PET-OMAD-S (machine-learned potential) run on alpha-Ti in P63/mmc (remark: without LO-TO splitting) finished: maximum zone-center phonon frequency (no LO-TO splitting) = 228 1/cm